Computed values

[DFT-HSE06] single absorbed water molecule (intact H₂O or 2 OH) in bulk amorphous Ga-Zn oxide, Ga:Zn = 1:2, relative to water vapour, EF at the CBM (remark: a learned potential made the glass; not checked against measurements, and a related check on crystals missed; without dispersion): standard deviation of the formation energy over sites neighboring voids, charge state 0, as two OH groups = 0.36 eV, site-to-site standard deviation of the formation energy at void-adjacent sites for the undissociated molecule, q = 0 = 0.27 eV
[DFT-HSE06] an interstitial N2 molecule in amorphous In-Ga-Zn oxide (In:Ga:Zn = 1:1:4), Fermi level at the conduction band minimum, against N2 gas (remark: a learned potential made the glass; not checked against measurements; without dispersion): SD of E_f over sites next to voids (q = 0) = 0.30 eV